With PBEsol, we obtain for KRb2Ag3O6 (P2/m) an energy of formation of -0.73 eV per atom.

With PET-OMAD-S+D3(BJ) (machine-learned potential), we obtain for rhombohedral K1 S2 Sc1 (R-3m, No. 166) an energy of formation of -1.97 eV per atom.

Calculations on tetragonal Ag1 Co1 Y2 (P4/mmm, No. 123) with PBEsol yield an energy of formation of -0.23 eV per atom.

With r2SCAN, we obtain for hexagonal lutetium scandium oxide (P6_3/mmc, No. 194) an energy of formation of -3.84 eV per atom.

Calculations on orthorhombic Bi1 Ga1 O3 (Pmc2_1, No. 26) with HSE06 yield an energy of formation of -1.50 eV per atom.

Calculations on orthorhombic Fe3 Ni2 Pt1 (Cmmm, No. 65) with PBEsol yield an energy of formation of -0.11 eV per atom.

Calculations on hexagonal Cd1 Sn1 Yb1 (P-62m, No. 189) with PBEsol yield an energy of formation of -0.53 eV per atom.

With r²SCAN+SOC, we obtain for tetragonal Ag2 Ru1 V1 (P4/nmm, No. 129) (remark: doubtful: it includes the strain energy of another functional's geometry) an energy of formation of -0.07 eV per atom.

With vdW-DF3-opt1, we obtain for a two-dimensional (2D) nanosheet of monoclinic Hf3 Se10 Zr2 (C2/m, No. 12) (1 layer) (remark: doubtful: it includes the strain energy of another functional's geometry) an energy of formation of -1.29 eV per atom.

Calculations on tetragonal Co1 Rh1 Ta4 (P4/mcc, No. 124) with PET-OMat-S (machine-learned potential) yield an energy of formation of -0.27 eV per atom.

Calculations on In2GaBP4 (Pmm2) with HSE06 yield an energy of formation of -0.18 eV per atom.

Calculations on tetragonal Cu1 Rh1 Si2 Zr1 (I-4m2, No. 119) with PET-MAD-S 1.6 (machine-learned potential) yield an energy of formation of -0.79 eV per atom.

Calculations on MgHf2In3 (P4/mmm) with PBEsol yield an energy of formation of -0.17 eV per atom.

Calculations on monoclinic Ge1 Se6 Si1 Sn1 (C2, No. 5) with PBEsol+D3(BJ) (remark: doubtful: it includes the strain energy of another functional's geometry) yield an energy of formation of -0.17 eV per atom.

Calculations on Al2PAs (P-6m2) with r2SCAN yield an energy of formation of -0.37 eV per atom.

Calculations on a two-dimensional (2D) nanosheet of 1T-platinum(IV) selenide (P-3m1, No. 164) (1 layer) with rev-vdW-DF2 yield an energy of formation of -0.27 eV per atom.

With LDA, we obtain for orthorhombic As1 Hf3 P1 (Cmcm, No. 63) (remark: doubtful: it includes the strain energy of another functional's geometry) an energy of formation of -0.87 eV per atom.

Calculations on GaAl3As2P2 (Pm) with MS2 yield an energy of formation of -0.60 eV per atom.

With PBEsol, we obtain for tetragonal Ba1 Ni2 Sb1 Sn1 (P4/nmm, No. 129) an energy of formation of -0.51 eV per atom.

Calculations on orthorhombic Co1 Fe6 Ni5 Pt2 (Amm2, No. 38) with r2SCAN yield an energy of formation of -0.10 eV per atom.

With PBEsol, we obtain for tetragonal Ge2 Ru2 Sr1 (I4/mmm, No. 139) an energy of formation of -0.49 eV per atom.

With PET-OMat-S (machine-learned potential), we obtain for tetragonal Al5 Co3 Ni2 (P4/mmm, No. 123) an energy of formation of -0.62 eV per atom.

Calculations on tetragonal Ge1 Pb3 Te12 (I4/mmm, No. 139) with r2SCAN yield an energy of formation of -0.12 eV per atom.

With r²SCAN+rVV10, we obtain for NaAg3ZrSe2S2 (Cmm2) an energy of formation of -0.84 eV per atom.